Simulation summary

Task: estimate the HISS result for a (100) slab of F4Tl2Zn [I4/mmm, tetragonal] (film 10.3 angstroms in thickness).
Answer: ionization energy 7.27 eV

Task: estimate the HISS+SOC result for a (010) slab of As4Ga4InN [Cm, monoclinic] (film 3.9 angstroms in thickness).
Answer: ionization energy 6.04 eV

Task: estimate the PBEsol result for a (11-20) slab of zinc metasilicate (ZnSiO3) [R3m, rhombohedral] (film 6.3 angstroms in thickness).
Answer: ionization energy 6.50 eV

Q: What does HSE06 give for a (100) slab of BrCs2N3 [P4/mbm, tetragonal] (film 9.4 angstroms in thickness)?
A: The ionization energy is 5.68 eV.

Q: What does rVV10 give for an isolated sheet of Hf3S4Se4Ti [Cm, monoclinic] (2-layer)?
A: The ionization energy is 5.82 eV.

Q: What does HISS give for a (311) slab of fluorite calcium fluoride (film 9.8 angstroms in thickness)?
A: The ionization energy is 9.79 eV.
Measurements on CaF2 (Fm-3m) find an ionisation energy of 11.96 eV (printed as work function, Fermi energy plus half the gap).

Task: estimate the BLYP result for a (010) slab of AlGa4InSb6 [Cm, monoclinic] (film 19.6 angstroms in thickness).
Answer: ionization energy 4.29 eV

Q: What does HSE06 give for a (100) slab of thallium nickelate (TlNiO3) [Pnma, orthorhombic] (film 5.3 angstroms in thickness)?
A: The ionization energy is 7.00 eV.